{"compound": "Mg2Sb3", "space_group": "P-3m1", "system": "(11-20) surface, 9.6 Å film", "method": "PBE+D3(BJ)", "remark": "doubtful: it includes the strain energy of another functional's geometry", "surface energy [J/m2]": 0.63}
{"compound": "Hf2Ti7", "space_group": "Amm2", "system": "(010) surface, 20.4 Å film", "method": "DFT (PBE)", "remark": "doubtful: it includes the strain energy of another functional's geometry", "surface energy [J/m2]": 2.09}
{"compound": "polar orthorhombic HfO2(100)", "space_group": "Pca21", "system": "slab thickness = 7.9 Å", "method": "DFT (PBE)", "surface energy [J/m2]": 1.18}
{"compound": "BiSrSbO6(11-20)", "space_group": "P312", "system": "slab thickness = 10.9 Å", "method": "PET-OMat-S (machine-learned potential)", "surface energy [J/m2]": 1.02}
{"compound": "MnP-type PtGe(001)", "system": "slab thickness = 9.1 Å", "method": "DFT (PBE)", "surface energy [J/m2]": 1.11}
{"compound": "VGaC2(11-20)", "space_group": "P63mc", "system": "slab thickness = 8.2 Å", "method": "PET-OMAD-S (machine-learned potential)", "surface energy [J/m2]": 1.97}
{"compound": "LiAlO2", "space_group": "P41212", "system": "(001) surface, 4.7 Å film", "method": "DFT (PBEsol)", "surface energy [J/m2]": 1.70}
{"compound": "Al3Sb2P(110)", "space_group": "Cmc21", "system": "slab thickness = 12.5 Å", "method": "MACE-MPA-0 (machine-learned potential)", "surface energy [J/m2]": 0.56}
{"compound": "Al3Cu2Ir(100)", "space_group": "Cmmm", "system": "slab thickness = 8.4 Å", "method": "r2SCAN meta-GGA", "remark": "doubtful: it includes the strain energy of another functional's geometry", "surface energy [J/m2]": 1.31}
{"compound": "VAlC2(11-20)", "space_group": "P63mc", "system": "slab thickness = 4.9 Å", "method": "PET-OMat-S (machine-learned potential)", "surface energy [J/m2]": 1.96}
{"compound": "Cu3Co(001)", "space_group": "Cmcm", "system": "slab thickness = 7.0 Å", "method": "MEAM (force field)", "surface energy [J/m2]": 1.49}
{"compound": "InScN2(010)", "space_group": "C2/m", "system": "slab thickness = 6.5 Å", "method": "DFT (PBE)", "surface energy [J/m2]": 1.85}